Computed values

At the HSE06 on r2SCAN geometries level, β-Ga2O3:Sn (C2/m, [Sn] = 9.5×10²⁰ cm⁻³, on 2.5% of Ga sites) (ordered array of neutral impurities, 6 nearest-neighbor O, pure host's r2SCAN lattice, spin-orbit coupling neglected) (remark: this method missed its lab check) shows a Fermi level position with respect to the valence band edge (E_F − E_v) of 5.044 eV, an increase in the optical gap ΔE_g,opt of 0.907 eV, an electron conductivity effective mass of 0.406 m0 and a bare plasma energy of 1.80 eV.

At the TASK on r2SCAN geometries level, SnO2 (P42/mnm) with Cl on 1.56% of the O sites (8.6×10²⁰ cm⁻³) (periodic array of neutral dopants, at the undoped r2SCAN lattice, site symmetry mm2, no spin-orbit coupling) (remark: the same calculation in HSE06 missed its lab check; another form is close in energy, and other methods may prefer it) shows a Fermi level position with respect to the valence band edge (E_F − E_v) of 3.654 eV, an increase in the optical gap ΔE_g,opt of 1.168 eV, an electron conductivity effective mass of 0.394 m0 and a bare plasma energy of 1.74 eV.